First-principles data

Ta₂Rh₂TeS₇, atomically thin sheet / RPBE (remark: doubtful: it includes the strain energy of another functional's geometry) / mixing enthalpy ΔH_mix with respect to TaRhTe₄ and TaRhS₄ in the same 2D structure: -39.86 meV per atom